DFT results

WC gives Zr$_\text{Hf}$ in tetragonal Hf$_4$AlP in I422 (1/16 substitution) a density of states within about 0.4 eV of the Fermi level of 0.514 states/eV per atom.